{"formula": "an extra La atom in hydrogenated amorphous silicon, with 10% H", "case": "Fermi level at mid-gap", "xc": "HSE06 on r²SCAN geometries", "remark": "not checked against measurements; a learned potential made the glass", "ground-state charge state [e]": 1}
{"formula": "additional sodium atom in the amorphous Ta3N5 matrix", "case": "midgap Fermi level", "xc": "HSE06 on r²SCAN geometries", "remark": "not checked against measurements; a learned potential made the glass", "ground-state charge state [e]": 1}
{"formula": "additional cobalt atom in the amorphous InGaZnO4 matrix", "case": "midgap Fermi level", "xc": "r²SCAN+rVV10 on r²SCAN geometries", "remark": "not checked against measurements; a learned potential made the glass", "ground-state charge state [e]": 2}
{"formula": "an extra Ga atom in amorphous SiOₓ with x = 1.5", "case": "Fermi level at mid-gap", "xc": "r2SCAN", "remark": "not checked against measurements; the glass is a bond-switching model", "ground-state charge state [e]": 1}
{"formula": "an extra Mo atom in amorphous Ga2O3", "case": "Fermi level at mid-gap", "xc": "HSE06 on r²SCAN geometries", "remark": "not checked against measurements; a learned potential made the glass; a higher charge may be more stable", "ground-state charge state [e]": 4}
{"formula": "an extra Al atom in amorphous La2O3", "case": "Fermi level at mid-gap", "xc": "PBEsol on r²SCAN geometries", "remark": "not checked against measurements; a learned potential made the glass; this method may prefer other sites", "ground-state charge state [e]": 3}
{"formula": "an extra Ru atom in fluorosilicate glass (SiOF) with 7% F", "case": "Fermi level at mid-gap", "xc": "HSE06 on r²SCAN geometries", "remark": "not checked against measurements; the glass is a bond-switching model", "ground-state charge state [e]": 1}
{"formula": "additional cobalt atom in the amorphous SiO2 matrix", "case": "midgap Fermi level", "xc": "HSE06 on r²SCAN geometries", "remark": "not checked against measurements; a learned potential made the glass", "ground-state charge state [e]": 1}
{"formula": "additional sodium atom in the amorphous AlN matrix", "case": "midgap Fermi level", "xc": "r2SCAN", "remark": "not checked against measurements; a learned potential made the glass", "ground-state charge state [e]": 1}
{"formula": "extra Mo atom in amorphous hydrogenated SiC (SiC:H) containing 42% H", "case": "midgap Fermi level", "xc": "HSE06 on r²SCAN geometries", "remark": "not checked against measurements; the glass is a bond-switching model; no lower charge was tried", "ground-state charge state [e]": 0.00}
{"formula": "interstitial Ba in a-SiCN:H with 39 at.% H", "case": "midgap Fermi level", "xc": "DD-PBE0 on r²SCAN geometries", "remark": "not checked against measurements; the glass is a bond-switching model; no lower charge was tried", "ground-state charge state [e]": 0.00}
{"formula": "an extra Li atom in phosphosilicate glass with one P to eight Si", "case": "Fermi level at mid-gap", "xc": "DD-PBE0 on r²SCAN geometries", "remark": "not checked against measurements; the glass is a bond-switching model", "ground-state charge state [e]": 1}
{"formula": "additional yttrium atom in the amorphous Si3N4 matrix", "case": "midgap Fermi level", "xc": "HSE06 on r²SCAN geometries", "remark": "not checked against measurements; a learned potential made the glass; the guest binds to a flaw of the glass in some cells", "ground-state charge state [e]": 1}
{"formula": "GaAs", "sg": "F-43m", "case": "magnesium on the gallium sublattice at the Ga-core 30° Shockley partial dislocation, Burgers vector 1/6⟨112⟩, line along ⟨110⟩, glide plane (111), core structure: glide set, with its core atoms paired along the line, one defect per 16.0 Å of line", "xc": "HSE06 on r²SCAN geometries", "remark": "not checked against measurements", "most stable charge state at the dislocation core with the Fermi level at mid-gap [e]": -1, "lowest-formation-energy charge state in the bulk crystal, EF at midgap [e]": -1}
{"formula": "interstitial Tl in a-SiCN:H with 39 at.% H", "case": "midgap Fermi level", "xc": "PBEsol on r²SCAN geometries", "remark": "not checked against measurements; the glass is a bond-switching model", "ground-state charge state [e]": 1}
{"formula": "Si", "sg": "Fd-3m", "case": "H_i at the Lomer dislocation, Burgers vector 1/2⟨110⟩, line along ⟨110⟩, glide plane (001), core structure: 5/7 ring, one defect per 15.4 Å of line", "xc": "HSE06 on r²SCAN geometries", "remark": "not checked against measurements; the crystal between the cell's cores is strongly sheared", "most stable charge state at the dislocation core with the Fermi level at mid-gap [e]": 0.00, "lowest-formation-energy charge state in the bulk crystal, EF at midgap [e]": 1, "Fermi level above the bulk VBM at which the defect at the core changes between charge states +1 and 0 [eV]": 0.46, "ε(+1/-1) − E_VBM in the bulk [eV]": 0.81}